WMnFeGa (P4222), pressure: 5 GPa | LDA | density of states within about 0.4 eV of the Fermi energy: 0.627 states/eV per atom
InGa2Al2P5 (I-4m2), -4.5% biaxial strain in the (001) plane, other dimensions held | HSE06 | theoretical smallest valence-to-conduction band gap at the same k-point: 2.010 eV
YAu4Ga (Cmmm) | rMS-RPBEl | mean atomic volume: 19.4 Å3/atom
CuGe2P3 (Cc), pressure: 1 GPa | PBEsol | mean atomic volume: 18.9 Å3/atom
CaHf2Pt3 (P4/mmm) | LAK | density of states within about 0.2 eV of the Fermi energy: 0.520 states/eV per atom
FeCo2Ir2ZnGa2 (P4mm) | BEEF-vdW | density of states within about 0.2 eV of the Fermi energy: 0.347 states/eV per atom | spin polarisation of the electronic states near the Fermi level: -14.43 % | maximum site-projected spin moment: 2.884 μ_B
Ti2Pt2InSb (I-42d), under biaxial strain of +2.4% in the (001) plane, other dimensions fixed | MACE-MPA-0 (machine-learned potential) | strain energy per atom: 18.34 meV atom⁻¹ | mean in-plane stress σ∥ (positive = tensile): 5.728 GPa
InPS (C2/m) | HSE06+D3(BJ) | CBM effective mass: 0.24 m₀